compound & symmetry & system & functional & calculated band gap E$_g$ [eV] \\
\hline
Ga$_7$P$_4$Sb$_3$ & R3m & lattice parameters set to Ga$_7$P$_4$As$_3$ values & PBEsol & 0.0 \\
Sr5CaAg4Zn2 & C2/m & at 2 GPa & HSE06 & 0.0 \\
LaYO4 & P1 & +3% biaxial strain in the (010) plane & PBEsol & 2.3 \\
MnRh$_2$Al$_3$ & P4/mmm & +3% biaxial strain parallel to (110), zero out-of-plane strain & HSE06 & 0.0 \\
IrCoZnGa & F$\bar{4}$3m & - & vdW-DF2 & 0.0 \\
CaC2-type SrC$_2$ & - & - & TASK & 2.6 \\
AuBO$_2$ & C2/c & - & LDA & 1.7 \\
YTlSe$_2$ & P6$_3$/mmc & - & PBEsol & 1.1 \\